Cu2O4Y (space group I41/a, no. 88), lutetium incorporated on the yttrium sublattice, 1 out of 4 | SevenNet-0 (machine-learned potential) | substitution energy -0.19 eV
Ir6InAl (space group P4/mmm), Au substituting for Ir (next to 4 In and 8 Ir), 1 in 24 | MACE-MPA-0 (machine-learned potential) | substitution energy -0.05 eV